With TM, we obtain for CaO2(010) surface (space group Pna21) (7.2 Å thick film) (remark: doubtful: it includes the strain energy of another functional's geometry) a surface formation energy of 1.37 J/m2.
With HSEsol, we obtain for the (11-20) surface of Ca2Zn2SiGe (space group P-6m2) (4.2 Å film) (remark: doubtful: it includes the strain energy of another functional's geometry) a surface formation energy of 1.10 J/m2.
Calculations on Sr2La4Sn3O2(101) surface (space group I4/mmm) (4.8 Å thick film) with MACE-MPA-0 (machine-learned potential) yield a surface formation energy of 0.65 J/m2.
With PET-OMat-S (machine-learned potential), we obtain for YHf5N6(010) surface (space group C2/m) (9.6 Å thick film) a surface formation energy of 2.56 J/m2.
With HSE06, we obtain for the (100) surface of PtPd3 (space group I4/mmm) (3.9 Å film) (remark: doubtful: it includes the strain energy of another functional's geometry) a surface formation energy of 1.58 J/m2.
Calculations on Ti2TaNi(110) surface (space group P4/mmm) (8.4 Å thick film) with MACE-MPA-0 (machine-learned potential) yield a surface formation energy of 1.88 J/m2.
With SevenNet-l3i5+D3(BJ) (machine-learned potential), we obtain for SrGeOSe2(100) surface (space group P212121) (9.3 Å thick film) a surface formation energy of 0.63 J/m2.
Calculations on Rb2PdF6(111) surface (space group Fm-3m) (14.8 Å thick film) with r2SCAN+D3(BJ)-ATM yield a surface formation energy of 0.19 J/m2.